formula	system	theory	remark	F 1s core-level binding energy (CLBE, from the surface's pre-adsorption vacuum level, aligned to one measured peak) [eV]
amorphous Al2O3 with 7.2 OH per nm²	F atom (bonded to C, and to Al of the surface) of intact adsorbed CH3F, coverage 0.90 per nm²	r2SCAN ΔSCF on r2SCAN+rVV10 geometries	its lab check passed, but had no case like this; one small patch, and a learned potential made the glass; the surface is metastable, as it has a lower form	693.29